Ru (0001), bare, reaction C4H11OSi* + H2 → SiMe3(OMe) + H* at a full inhibitor layer of methoxytrimethylsilane (bound by SiMe3(OMe) → SiC4H11O* + ½ H2; 2.5 per nm²), 1.57 nm² of surface per supercell by rev-vdW-DF2//r2SCAN+rVV10 (remark: r2SCAN+rVV10 missed its lab check on layers' densities and losses; some of the layer's molecules broke further as it was packed) → ΔE, separated reactants → adsorbed products -0.60 eV, net reaction energy with reactants and products at infinite separation 0.05 eV, gaseous product desorption energy 0.64 eV
pristine TiN(100), reaction [C2H6N]* + Mo(cht)(CO)3 → [C2H6N]Mo(cht)(CO)2* + CO (Mo(cht)(CO)3 = tricarbonyl(cycloheptatriene)molybdenum) at a full inhibitor layer of bis(dimethylamino)dimethylsilane (bound by SiMe2(NMe2)2 → SiC4H12N* + C2H6N*; 1.1 per nm²), less one molecule per cell,, 1.78 nm² of surface per supercell by rev-vdW-DF2//r2SCAN+rVV10 (remark: not checked against measurements; other bonds change too) → ΔE, separated reactants → adsorbed products -0.08 eV, net reaction energy with reactants and products at infinite separation 0.82 eV
amorphous SiO2 surface bearing 4.1 OH groups per nm², reaction Ir(MeCp)(chd) → Ir(MeCp)* + chd (Ir(MeCp)(chd) = (1,3-cyclohexadiene)(methylcyclopentadienyl)iridium), 1.45 nm² of surface per supercell by r2SCAN+rVV10 (remark: not checked against measurements; one patch of a glass that a learned potential made; the slab has a lower form) → net reaction energy with reactants and products at infinite separation 3.26 eV, energy of the separated products relative to the separated reactants, with surface annealing 2.78 eV
amorphous HfO2 surface bearing 6.7 OH groups per nm², reaction Hf(NMe2)4 → HfC8H24N4(H)* (in which the surface's O-H bond parts, with what it took from the surface in brackets; Hf(NMe2)4 = tetrakis(dimethylamido)hafnium) at a full inhibitor layer of butyl(dimethylamino)dimethylsilane (bound by SiMe2(nBu)(NMe2) + H* → SiC6H15* + C2H7N; 2.5 per nm²), 1.19 nm² of surface per supercell by optB88-vdW//r2SCAN+rVV10 (remark: not checked against measurements; a product has no bond to the surface, and might desorb; one patch of a glass that a learned potential made) → ΔE, separated reactants → adsorbed products -0.44 eV
bare Cu(111), reaction Co(CO)3(NO) → Co(CO)3* + NO* at a full inhibitor layer of aniline (bound by aniline → C6H6N* + ½ H2; 5.4 per nm²), less one molecule per cell,, 1.48 nm² cell, gas at 10 Pa by transition-state theory on optB88-vdW//r2SCAN+rVV10 (remark: not checked against measurements; from a constrained structure, not a true saddle; the top may be a constrained point on the way into the layer; with estimated vibrations) → lg(k/s⁻¹) for the reaction starting from the adsorbed state, 250 °C -4.6
wurtzite CoO(0001) with 5.7 bridging OH per nm² (a model of cobalt's native oxide), reaction RuCpEt(CO)2 → Ru(C5H5)Et(CO)* + CO (RuCpEt(CO)2 = dicarbonyl(cyclopentadienyl)(ethyl)ruthenium), 1.40 nm² cell by HSE06-D3(BJ)//r2SCAN+rVV10 (remark: not checked against measurements; other bonds change too) → net reaction energy with reactants and products at infinite separation 0.89 eV, gaseous product desorption energy 0.09 eV
W (110), bare, SiH3(NSi2H6) adsorbed on a full inhibitor layer of aniline (bound by aniline → C6H6N* + ½ H2; 2.7 per nm²), less one molecule per cell,, 1.48 nm² of surface per supercell by transition-state theory on rev-vdW-DF2//r2SCAN+rVV10 (remark: not checked against measurements; with estimated vibrations) → Arrhenius E_a for molecular desorption at 250 °C 3.26 eV, log10 of the molecular desorption rate constant in s⁻¹ at 150 °C -17.3, log10 of the molecular desorption rate constant in s⁻¹ at 250 °C -9.8, log10 of the molecular desorption rate constant in s⁻¹ at 350 °C -4.8
OH-terminated a-MoO3 (4.1 OH/nm²) as a model for molybdenum native oxide, reaction Ru(EtCp)2 → C14H17Ru* + H* (by C-H scission; Ru(EtCp)2 = bis(ethylcyclopentadienyl)ruthenium) at a full inhibitor layer of aniline (bound by aniline + OH* → C6H6N* + H2O; 2.7 per nm²), 1.46 nm² of surface per supercell by rev-vdW-DF2//r2SCAN+rVV10 (remark: not checked against measurements; from a constrained structure, not a true saddle; one patch of a glass that a learned potential made) → energy of the transition state with respect to the separated reactants 0.71 eV, energy barrier with respect to the adsorbed state 1.54 eV, shift of the transition-state energy by the inhibitor, inhibited less uninhibited surface, each at its best site 0.46 eV
uncovered cubic TaN(100) in a distorted form, reaction butanal → C4H7O* + H* (by C-H scission, on the surface's metal atoms), supercell area 1.54 nm², p_gas = 10 Pa by transition-state theory on r2SCAN+rVV10 (remark: this method missed its lab check on sticking probabilities; a bond of the adsorbed molecule is much longer than in the gas; a lower path may exist; a structure isn't fully relaxed; assumes that the H is carried off; its electronic state is in doubt; the ideal slab's distortion is peculiar to this cell; with estimated vibrations) → log10(r_net / s⁻¹) per site at 150 °C, competing reactions neglected -0.7, log10(r_net / s⁻¹) per site at 250 °C, competing reactions neglected 2.2, log10(r_net / s⁻¹) per site at 350 °C, competing reactions neglected 3.9, log10(r_net / s⁻¹) per site at 450 °C, competing reactions neglected 4.3
hydroxylated monoclinic ZrO2(-111), with 4.5 bridging OH per nm², carrying the product of O-H* + Mo(NMe2)4 → O-Mo(NMe2)3* + HNMe2, H2 adsorbed, 1.33 nm² of surface per supercell by HSE06-D3(BJ)//r2SCAN+rVV10 (remark: not checked against measurements; a bond of the adsorbed molecule is much longer than in the gas; includes a rearrangement of the surface; the precursor's own reaction is doubtful) → ΔE_ads for the molecularly adsorbed state (negative = stable) -0.03 eV